DFT results

DFT (r2SCAN) gives ZrCuP (P6̄m2, No. 187) a plasma frequency of 2.01 eV, a rms Fermi velocity of 4.63 ×10⁵ m/s, a resistivity times mean free path of 60.9 ×10⁻¹⁶ Ω m², a lowest plasma frequency of 1.99 eV, a highest plasma frequency of 2.03 eV and a resistivity times mean free path along best axis of 59.6 ×10⁻¹⁶ Ω m².

r2SCAN+rVV10 shifted to the HSE06 gap gives beta-glycine (C₂H₅O₂N) (P2₁, No. 4) a refractive index at 589 nm (along b) of 1.53, a refractive index at 589 nm (at 6° from c) of 1.62 and a refractive index at 589 nm (nearly perpendicular to the bc plane) of 1.72.

DFT (r2SCAN) predicts that ZrTa₂Si (Cmcm, No. 63) has a mean Bader charge (Zr) of 1.32 e, a mean Bader charge (Ta) of 0.18 e and a mean Bader charge (Si) of -1.68 e.

r2SCAN+rVV10 gives CdF₄ (C2/m, No. 12) a formation energy of -1.48 eV/atom.